DFT results

Ti6HfScN8 in Fm-3m, cubic, spin-orbit: if heavy by the Boltzmann equation for a metal (r²SCAN, scaled by Ziman's formula, with PBEsol's spin-orbit correction) => phonon-limited resistivity at 77 K from the Ziman formula (r2SCAN, including any spin-orbit correction) 2.13 micro-ohm cm
FeNb4Si in P4/mcc, tetragonal by r2SCAN => D_calc 7.79 g/cc, energy above the convex hull of competing phases 79 meV per atom, cohesion energy 6.10 eV atom⁻¹, DOS at the Fermi level 0.91 per eV per atom
TiCu4Te4 in P-43m, cubic, (211) surface by r2SCAN (remark: may be polar) => surface energy σ 0.42 J m⁻²
Nb4TiBaO13 in Cmcm, orthorhombic by r²SCANh => calculated smallest direct band-gap energy Eg,dir 3.62 eV, calculated E_gap with SO coupling 3.46 eV, D_calc 5.04 g/cc, energy above the convex hull of competing phases 18 meV per atom